First-principles data

Calculations on NaMoTl2F6 in Fm-3m (+1% biaxial strain in the (111) plane) with DFT-HSE06 yield a maximum spin magnetic moment on a single atom of 1.991 Bohr magnetons, a strain-induced change in total energy of 0.650 meV atom⁻¹ and a mean biaxial stress (tension positive) of 0.607 GPa.
With DFT-PBEsol, we obtain for Rb2PbI4 (rubidium lead iodide) in C2/m a static dielectric constant of 12.
Calculations on FePtAl2 intermetallic in P4/mmm with mBEEF yield a volume of 13 A^3/atom.
With WC, we obtain for Hf2GaN (hafnium gallium nitride) in P6_3/mmc (uniaxial strain ε = +1.5% along [1-100]) (remark: doubtful) a DOS near E_F (about ±0.2 eV) of 0.303 states/eV per atom.
With PET-OMat-S (machine-learned potential), we obtain for InAl2N3 in P3m1 (+2% uniaxial strain along [0001], other dimensions held) a strain-induced change in total energy of 5.474 meV atom⁻¹ and a uniaxial tensile stress (negative in compression) of 7.069 GPa.
Calculations on SrCuSi (strontium copper silicide) in I4_1md with DFT-r2SCAN yield a heat of formation of -0.4 eV per atom.
With rVV10, we obtain for Tl2ICl in Amm2 (-1% biaxial strain in the (001) plane) a wavenumber of the lowest-lying optical phonon at the Brillouin zone centre (negative if imaginary) of 17.31 cm^-1.
Calculations on In2NP in Pmn2_1 with r2SCAN+D4 yield a heat of formation of -0.1 eV per atom.
With DFT-HSE06, we obtain for Rb2YSbTe4 in P2/m a theoretical minimum direct band gap of 1.790 eV.
Calculations on CdPtSn intermetallic in F-43m with DFT (LDA) yield a DOS near E_F (about ±0.2 eV) of 0.390 states/eV per atom, an average Fermi velocity of 10.76 10⁵ m/s, a modulus of rigidity (Hill average) of 26.29 GPa, a VRH-averaged elastic modulus E of 73.48 GPa, a stiffness matrix element C11 of 151.2 GPa and a stiffness matrix element C12 of 103.7 GPa.
Calculations on TiNbMo4 intermetallic in F-43m with DFT-r2SCAN yield a volume of 17 A^3/atom.
With DFT-r2SCAN, we obtain for K2Te5 (potassium telluride) in C2/m a wavenumber of the lowest-lying optical phonon at the Brillouin zone centre (negative if imaginary) of 45.79 cm^-1.
Calculations on YGa2AlN4 (yttrium gallium aluminum nitride) in Pmm2 with DFT-PBEsol (remark: without LO-TO splitting) yield a maximum zone-center phonon frequency (no LO-TO splitting) of 731 cm^-1.
With DFT-PBEsol, we obtain for ordered In0.5Al0.5Sb in R3m a heat of formation of -0.1 eV per atom.
With DFT-PBEsol, we obtain for Sr3NF3 in Pm-3m (remark: without LO-TO splitting) a maximum zone-center phonon frequency (no LO-TO splitting) of 280 cm^-1.
With HSE06+BSE, we obtain for β-TaNO in P21/c a refractive index at 589 nm including excitonic effects of 2.951.